First-principles data

Mg17Sb4Te11 (space group Imm2)
functional: r2SCAN+rVV10
ρ_calc: 3.70 g/cc
energy relative to the most stable decomposition products: 40 meV/atom
cohesive energy: 3.00 eV per atom

W4Te7Se (space group P63mc)
functional: r2SCAN+rVV10
ρ_calc: 9.39 g/cc
energy relative to the most stable decomposition products: 35 meV/atom
cohesive energy: 4.63 eV per atom

CsTlZnB2O5 (space group P21/c, no. 14)
functional: r²SCAN
ρ_calc: 5.11 g/cc
energy relative to the most stable decomposition products: 43 meV/atom
cohesive energy: 5.14 eV per atom

Nb6O (space group C2/m)
functional: PBEsol
ρ_calc: 8.50 g/cc
energy relative to the most stable decomposition products: 29 meV/atom
N(E_F): 0.63 per eV per atom

Tl4AgNb3O14 (space group R-3m, no. 166)
functional: r²SCAN
ρ_calc: 8.14 g/cc
energy relative to the most stable decomposition products: 19 meV/atom
cohesive energy: 4.94 eV per atom

Ti6Ta3C6Sb2Cl4 (space group C2/m, no. 12)
functional: r²SCAN
ρ_calc: 6.88 g/cc
cohesive energy: 6.15 eV per atom
N(E_F): 0.294 per eV per atom

Hf3SiC2 (space group P63/mmc, no. 194)
functional: r²SCAN
ρ_calc: 11.20 g/cc
energy relative to the most stable decomposition products: 58 meV/atom
cohesive energy: 7.45 eV per atom
N(E_F): 0.27 per eV per atom

calcite-type AlBO3
functional: r2SCAN+rVV10
ρ_calc: 3.63 g/cc
energy relative to the most stable decomposition products: -21 meV/atom
cohesive energy: 6.71 eV per atom

CuNi4O5 (space group Pnnm)
functional: r2SCAN+U
ρ_calc: 6.81 g/cc
energy relative to the most stable decomposition products: 31 meV/atom

BiScO3 (space group Pnma, no. 62)
functional: r²SCAN
ρ_calc: 7.67 g/cc
cohesive energy: 5.50 eV per atom

Sr7Pd17 (space group P-43m, no. 215)
functional: r²SCAN
ρ_calc: 8.51 g/cc
energy relative to the most stable decomposition products: 9 meV/atom
cohesive energy: 4.02 eV per atom
N(E_F): 0.44 per eV per atom

ordered Cd2Ta0.5Nb1.5O7 (space group R-3m, no. 166)
functional: r²SCAN
ρ_calc: 6.71 g/cc
energy relative to the most stable decomposition products: 10 meV/atom
cohesive energy: 5.63 eV per atom

KLiY2Ge2S6 (space group R-3)
functional: r2SCAN+rVV10
ρ_calc: 3.20 g/cc
energy relative to the most stable decomposition products: 146 meV/atom
cohesive energy: 4.58 eV per atom

ZrRuTe4 (space group P21/m, no. 11)
functional: r²SCAN
ρ_calc: 6.88 g/cc
energy relative to the most stable decomposition products: 129 meV/atom
cohesive energy: 4.11 eV per atom
N(E_F): 0.73 per eV per atom

Er20Ru5RhPt54 (space group I4, no. 79)
functional: r²SCAN
ρ_calc: 17.96 g/cc
energy relative to the most stable decomposition products: 48 meV/atom
N(E_F): 0.60 per eV per atom

Lu14ZrTe18 (space group P1, no. 1)
functional: r2SCAN+rVV10
ρ_calc: 8.47 g/cc
cohesive energy: 4.91 eV per atom
N(E_F): 0.364 per eV per atom